Simulation summary

Task: estimate the DD-r2SCANH result for LiO3P (space group #122).
Answer: calculated bandgap 10.60 eV

Q: What does HSE06 give for Cu2SiTe3 (space group Cc)?
A: The calculated bandgap is 0.87 eV.

Task: estimate the HSE06 result for BaBr2·2H2O (space group #15).
Answer: calculated bandgap 5.72 eV

Task: estimate the HSE06 result for Ca2O6SrTe (space group #7).
Answer: calculated bandgap 5.39 eV

Q: What does HSE06 give for lanthanum tin sulfide (La2SnS4) (space group #122)?
A: The calculated bandgap is 2.22 eV.

Q: What does HSE06 give for lithium barium phosphide (LiBaP) (space group #187)?
A: The calculated bandgap is 1.37 eV.

Q: What does r2SCAN+U give for barium cerium niobium oxide (Ba2CeNbO6) (space group #12)?
A: The calculated bandgap is 0.52 eV.

Task: estimate the PBE result for inverse Heusler CoFe2Ga.
Answer: calculated bandgap 0.00 eV

Q: What does r2SCAN give for scandium manganese germanide (ScMn6Ge6) (space group #71)?
A: The calculated bandgap is 0.00 eV.

Task: estimate the HSE06 result for ClHfN (space group #156).
Answer: calculated bandgap 4.73 eV
When ClHfN (β, R-3m) is measured, the band gap is 3.5 eV (indirect, approximate).

Task: estimate the HSE06 result for lithium silicide (LiSi) (space group #88).
Answer: calculated bandgap 0.20 eV

Task: estimate the PBE result for gadolinium niobium boride (Gd3Nb2B10) (space group #191).
Answer: calculated bandgap 0.00 eV

Q: What does PBE give for scandium chromium oxide (ScCrO3) (space group #161)?
A: The calculated bandgap is 1.64 eV.

Task: estimate the HSE06 result for N2O7S5 (space group #1).
Answer: calculated bandgap 3.27 eV

Task: estimate the HSE06 result for potassium aluminum telluride (KAlTe2) (space group #119).
Answer: calculated bandgap 1.88 eV

Q: What does HSE06 give for BrFHg (space group #62)?
A: The calculated bandgap is 3.19 eV.